Cu3RhHf2 [#99], under an applied pressure of 16 GPa by DFT-HSE06 (remark: without LO-TO splitting) → highest phonon wavenumber at q = 0 (without LO–TO splitting) 232 1/cm
Au4Si [#121], under uniaxial strain of -1.5% in the [110] direction by DFT-HSE06 (remark: without LO-TO splitting) → highest phonon wavenumber at q = 0 (without LO–TO splitting) 316 1/cm
ordered Ge2.5Si0.5C [#160] by DFT-PBEsol (remark: without LO-TO splitting) → highest phonon wavenumber at q = 0 (without LO–TO splitting) 659 1/cm
Pt7Ni2 [P-31m], +2.4% biaxial strain in the (11-20) plane by SevenNet-0 (machine-learned potential) (remark: without LO-TO splitting) → highest phonon wavenumber at q = 0 (without LO–TO splitting) 185 1/cm